Computed values

[DFT-PBEsol] Cu1 Hf3 Pd2 Zn3 (P-62m, No. 189): formation energy per atom = -0.5 eV atom⁻¹
[MACE-MPA-0 (machine-learned potential)] Mn2CrGeN (I4/mcm) (remark: doubtful): formation energy per atom = -0.3 eV atom⁻¹
[DFT-HSE06] Al5 Ni2 Pt2 Ru1 (P4mm, No. 99) (remark: doubtful: it includes the strain energy of another functional's geometry): formation energy per atom = -0.9 eV atom⁻¹
[r²SCAN+rVV10] Ta2Nb2SeS11 (Pm) (remark: doubtful: it includes the strain energy of another functional's geometry): formation energy per atom = -1.0 eV atom⁻¹
[DFT-PBEsol] Al4N3P (P3m1): formation energy per atom = -1.0 eV atom⁻¹
[DFT-HSE06] Ti4C2GeSn (P-6m2) (remark: doubtful: it includes the strain energy of another functional's geometry): formation energy per atom = -0.9 eV atom⁻¹
[PBEsol+D3] Ga1 Na1 O2 (Pna2_1, No. 33) (remark: doubtful: it includes the strain energy of another functional's geometry): formation energy per atom = -2.0 eV atom⁻¹
[SOGGA] Pd4 Pt1 Ta2 (C2/m, No. 12) (remark: doubtful: it includes the strain energy of another functional's geometry): formation energy per atom = -0.5 eV atom⁻¹
[DFT-PBEsol] CuBiSF2 (Cmcm): formation energy per atom = -1.3 eV atom⁻¹
[DFT-HSE06] Fe1 Ge2 Nb1 (P4/nmm, No. 129) (remark: doubtful: it includes the strain energy of another functional's geometry): formation energy per atom = -0.3 eV atom⁻¹
[SCAN+rVV10] Ga1 In1 Se2 (C2/m, No. 12), atomically thin sheet, 1-layer (remark: doubtful: it includes the strain energy of another functional's geometry): formation energy per atom = -0.5 eV atom⁻¹
[DFT-PBEsol] La6As2SbBi3 (C2/m): formation energy per atom = -1.2 eV atom⁻¹
[rVV10] Hf1 S4 Zr1 (C2/c, No. 15), atomically thin sheet, 1-layer: formation energy per atom = -1.6 eV atom⁻¹
[DFT (LDA)] Al2 Ga1 Pb1 Pt12 (I4/mmm, No. 139) (remark: doubtful: it includes the strain energy of another functional's geometry): formation energy per atom = -0.5 eV atom⁻¹
[BEEF-vdW] As4 Sc5 Se1 (I4/m, No. 87) (remark: doubtful: it includes the strain energy of another functional's geometry): formation energy per atom = -1.4 eV atom⁻¹
[PET-OMat-S (machine-learned potential)] CaCuIn (P-62m): formation energy per atom = -0.3 eV atom⁻¹
[DFT-HSE06] Ta5W (P4/mmm) (remark: doubtful: it includes the strain energy of another functional's geometry): formation energy per atom = 0.0 eV atom⁻¹
[optB88-vdW] Au3 Ca8 Pd3 Zn2 (Fmm2, No. 42) (remark: doubtful: it includes the strain energy of another functional's geometry): formation energy per atom = -0.7 eV atom⁻¹
[r²SCAN+SOC] As2 Cu2 La1 Sr1 (P-3m1, No. 164) (remark: doubtful: it includes the strain energy of another functional's geometry): formation energy per atom = -1.0 eV atom⁻¹
[DFT-PBEsol] Co3Ni8 (C2/m): formation energy per atom = 0.0 eV atom⁻¹
[PET-MAD-S 1.6 (machine-learned potential)] As4 P1 Sn5 (I4/mmm, No. 139): formation energy per atom = 0.0 eV atom⁻¹
[MS0] I3 Pt1 (C2/c, No. 15) (remark: doubtful: it includes the strain energy of another functional's geometry): formation energy per atom = -0.3 eV atom⁻¹; vs experiment: Pt2I6 (phase not stated): formation enthalpy -168 kJ/mol
[DFT-r2SCAN] C2 O1 Zr6 (Pnnm, No. 58): formation energy per atom = -1.1 eV atom⁻¹
[DFT (LDA)] As1 Ga3 P1 Sb1 (Cmc2_1, No. 36): formation energy per atom = -0.3 eV atom⁻¹